Simulation summary

RPBE run on a single W adatom on Mo(110) with Pb in a quarter of its top layer (remark: not checked against measurements; the adatom is metastable, as it's lower once it enters or rearranges the surface; the added element's arrangement is assumed) finished: activation energy for adatom hopping along the easiest direction = 1.771 eV, Ea (exchange mechanism, adatom with surface atom) = 1.457 eV
rev-vdW-DF2 with spin-orbit coupling run on ML PtSe2 atop polar ML CuGaP2Se6, √3×√3 supercell stacked on 1×1 with a 30° rotation, lattice mismatch taken up by the polar layer, whose dipole points away from the PtSe2 on its side without Cu (remark: not checked against measurements) finished: valence band offset (PtSe2 VBM minus polar-layer VBM) = 0.414 eV, valence band maximum of PtSe2 relative to the vacuum level below the polar layer = -5.213 eV, CB offset of PtSe2 measured from the polar layer's CB edge = 0.746 eV, conduction band edge Ec of PtSe2 with respect to the vacuum level beneath the polar layer = -4.090 eV